First-principles data

MgZn₂Mn₃O₈ (No. 1) by HSE → computed min. direct gap 2.56 eV
Eu₃WO₆(BO₃) (No. 173) by HSE → computed min. direct gap 3.25 eV